Computed values

Cs11La13N2Se3S20 (space group P1, #1) | DFT-r2SCAN | magnetization M 0.00 μ_B/atom